Calculated properties

| Formula | Case | Theory | Result |
|---|---|---|---|
| Y,Ga-codoped polar orthorhombic (Pca2_1) ZrO<sub>2</sub> with Y on 3.12% and Ga on 3.12% of the cation sites and compensating vacancies on 1.56% of the O sites | cell relaxed to zero stress, single Zr<sub>30</sub>YGaO<sub>63</sub> SQS, all units switched together via the tetragonal structure | r2SCAN+rVV10 | volume per cation site at the transition state 33.97 Å^3; calculated band gap E<sub>g</sub> (at the transition state) 4.20 eV |
| polar orthorhombic (Pca21) ZrO2 with Ce on 6.25% of the cation sites | (001) film at 0% biaxial strain, one quasi-random Zr30Ce2O64 cell | r2SCAN+rVV10 | volume per cation site 34.38 Å^3; average polar anion displacement relative to the fluorite structure 0.279 Å; average in-plane normal stress, (σ<sub>1</sub> + σ<sub>2</sub>)/2, tension positive 0.0 GPa |